First-principles data

At the r²SCAN+rVV10//rev-vdW-DF2 level, atomic O adsorbed on Mo(110) precovered with 8.9 Cl per nm² (1.12 nm² cell) (remark: the same calculation in rev-vdW-DF2 missed its lab check on clean surfaces; the layer rearranges into a higher form than its reference, and a lower one may exist) shows an E_f (vs. H2O(g), H2(g)) of -1.14 eV and a change in adsorption energy relative to the clean surface (positive = weaker binding) of 0.78 eV.